Calculated properties

Task: estimate the r2SCAN+rVV10 result for CeNiB4 (No. 139).
Answer: volumetric mass density 6.53 g/cm³, energy relative to competing phases -18 meV atom⁻¹, atomisation energy per atom 6.36 eV/atom and DOS at the Fermi level 0.68 per eV per atom

Q: What does r²SCAN give for the (110) surface of Al2GeSe (I-42d)?
A: The ionisation energy is 5.19 eV.

Task: estimate the HSE06 result for MgAu2(SO4)4 (No. 43).
Answer: calculated E_g^dir 3.73 eV, bandgap calculated with spin–orbit coupling (SOC) 3.79 eV, volumetric mass density 4.14 g/cm³ and energy relative to competing phases -1 meV atom⁻¹

Q: What does r2SCAN+rVV10 give for BaCa2I6 (No. 162)?
A: The ΔH_f is -1.88 eV/atom.

Task: estimate the HSE06 result for Sr4GeN4 (No. 14).
Answer: calculated E_g^dir 1.85 eV and bandgap calculated with spin–orbit coupling (SOC) 1.82 eV

Q: What does r2SCAN+rVV10 give for OsSb16Si16Te47 (No. 1)?
A: The volumetric mass density is 5.67 g/cm³, the energy relative to competing phases is 48 meV atom⁻¹, the atomisation energy per atom is 3.20 eV/atom and the DOS at the Fermi level is 0.18 per eV per atom.

Q: What does r2SCANh give for Mg15HgGe8Si8N32 (P1)?
A: The calculated bandgap energy is 3.52 eV.

Task: estimate the r²SCAN result for ErTa2N4 (Pnma).
Answer: volumetric mass density 12.02 g/cm³, energy relative to competing phases 79 meV atom⁻¹ and DOS at the Fermi level 0.27 per eV per atom

Task: estimate the r²SCAN result for B2 cobalt monoaluminide.
Answer: bulk modulus 177 GPa
Measurements on it find a bulk modulus of 162 GPa (CsCl type).

Task: estimate the r2SCAN+rVV10 result for Ta2NiS4 (No. 164).
Answer: exfoliation energy without dispersion correction 4 meV/Å^2

Q: What does r²SCAN give for nickel orthotitanate(110) (No. 91)?
A: The ionisation energy is 5.00 eV.

Task: estimate the r²SCAN result for VFe3Si2 (No. 164).
Answer: atomic volume 10.8 A^3/atom

Task: estimate the r²SCAN result for the neutral silicon vacancy in ordered Ge0.25Si0.75 (No. 115) (Si-rich).
Answer: ΔE_f 3.66 eV

Q: What does r²SCAN give for Cr2Rh4C(0001) (No. 164)?
A: The surface energy per unit area is 1.98 J/m².

Task: estimate the r2SCAN+rVV10 result for Cu2HgSnTe3S(20-1) (No. 8).
Answer: surface energy per unit area 0.46 J/m²

Task: estimate the HSE06 result for tolovkite (IrSbS) (No. 198).
Answer: net spin moment 0.00 Bohr magnetons per atom

Task: estimate the r²SCAN result for Sc2PdAg (No. 123).
Answer: volumetric mass density 6.69 g/cm³, energy relative to competing phases 3 meV atom⁻¹, atomisation energy per atom 4.34 eV/atom and DOS at the Fermi level 0.71 per eV per atom

Q: What does the study of adsorption in HSE06+D4 (starting from r2SCAN's structures) give for MoAlGe(111) (No. 22) (remark: on one of two sides that nearly tie)?
A: The ΔE_ads(CO) at the HSE06-D4 level is -1.75 eV.

Q: What does r²SCAN give for MnCuGa (Imma)?
A: The net spin moment is 0.00 Bohr magnetons per atom.

Task: estimate the r2SCAN+rVV10 result for Ir4Ge5 (No. 116).
Answer: ΔH_f -0.35 eV/atom

Q: What does r²SCAN give for Rh18B11 (No. 1)?
A: The shear modulus is 73 GPa and the modulus of elasticity is 200 GPa.

Task: estimate the r²SCAN result for AcGaO3 (No. 221).
Answer: atomic volume 12.3 A^3/atom

Task: estimate the r2SCANh result for ordered Mg0.9375Zn0.0625SnP2 (No. 82).
Answer: bandgap calculated with spin–orbit coupling (SOC) 2.20 eV, volumetric mass density 3.49 g/cm³ and energy relative to competing phases 1 meV atom⁻¹

Q: What does r2SCAN, against HSE06's band edges give for cobalt at an interstitial site in Zn2Ti3O8 (No. 186)?
A: The donor level below the CBM is 0.60 eV, the acceptor energy level E_A measured from the top of the valence band is 3.97 eV and the ionisation energy of the defect's deepest level with respect to the closer band edge is 2.00 eV.